PET-OMat-S (machine-learned potential) gives Ba3P2O2Se6 [P-3m1, No. 164] (+0.75% biaxial strain in the (0001) plane) an atomic volume of 29.3 A^3/atom.
HISS predicts that In2GaAsSb2 [P-4m2, No. 115] (at 2 GPa) has an atomic volume of 29.2 A^3/atom.
GGA-PBEsol gives AuGaS2 [R-3m, No. 166] an atomic volume of 19.8 A^3/atom.
r²SCAN predicts that Ti6ZnSi [Pm-3, No. 200] has an atomic volume of 15.7 A^3/atom.
r²SCAN predicts that Pd2Ni [I4/mmm, No. 139] has an atomic volume of 13.6 A^3/atom.
LDA gives Ti3Zn2Ga [P-3m1, No. 164] an atomic volume of 14.5 A^3/atom.
r²SCAN gives Sc2TiInN [P4/mmm] an atomic volume of 16.7 A^3/atom.
r²SCAN gives K4H3Br [Pmmm, No. 47] an atomic volume of 27.3 A^3/atom.
LDA predicts that CdZn3Te2Se2 [Amm2, No. 38] has an atomic volume of 25.9 A^3/atom.
r²SCAN predicts that Cu2AlGaO4 [P-6m2, No. 187] (2 + 2 superlattice) has an atomic volume of 10.4 A^3/atom.
HSE predicts that Ba2Ni3Ga [Pmm2] has an atomic volume of 23.4 A^3/atom.
MS-PBEl gives RbTaF3 [Pm-3m] (remark: doubtful: the cells may be in different spin or electronic states, so their differences needn't come from the stated change) an atomic volume of 16.6 A^3/atom.